{"formula": "dissociation of adsorbed RuH(PF₂) into adsorbed Ru(PF₂) and H on Ru(0001)", "xc": "harmonic transition-state theory on optB88-vdW//rev-vdW-DF2", "remark": "the same calculation in rev-vdW-DF2 missed its lab check on barriers", "lg(k_fwd/s⁻¹) at 200 °C": 11.6, "lg(k_fwd/s⁻¹) at 300 °C": 11.9, "lg(k_fwd/s⁻¹) at 400 °C": 12.1, "log10 of the reverse rate coefficient in s⁻¹ per surface site at 300 °C, for unit coverages of the reacting species": 12.4}